formula & system & theory & remark & projectile nearest-neighbour distance after 13.3 fs [angstrom] & projectile nearest-neighbour distance after 15.5 fs [angstrom] & projectile nearest-neighbour distance after 16.2 fs [angstrom] & projectile nearest-neighbour distance after 41.7 fs [angstrom] & projectile nearest-neighbour distance after 74.4 fs [angstrom] & projectile nearest-neighbour distance after 108.9 fs [angstrom] \\
\hline
Br-Si(100)(2×1) with one Si-Br bond on each dimer atom & one impact of a neutral 5 eV H atom, incident along the normal, aimed at a point 0.1 Å from the highest Si atom, on a line that passes 0.77 Å from Br 2.1 Å above the top and 0.10 Å from Si at the top, slab at 0 K, depths below the host's highest atom, negative above it & r2SCAN molecular dynamics & one trajectory, not a mean & 1.73 & 1.15 & 1.05 & 2.11 & 1.80 & 1.43 \\